DFT (r2SCAN) run on MoPt2-type WPt2, -2.25% uniaxial strain along [100] finished: DOS near E_F (about ±0.2 eV) = 0.524 states/eV per atom, Fermi-surface average of v_F = 6.014 10⁵ m/s, uniaxial stress (tension positive) = -10.48 GPa
HSE06+BSE run on Sr2SI2 (P-3m1) finished: RI at 589 nm (incl. excitons) = 2.259
r2SCAN+D3(BJ) run on K2Rb2SeTe (R3m) finished: heat of formation = -1.24 eV per atom
DFT (PBEsol) run on ScInS2 (P63/mmc) (remark: doubtful) finished: average high-frequency dielectric constant = 11.69, directionally averaged long-wavelength refractive index = 3.419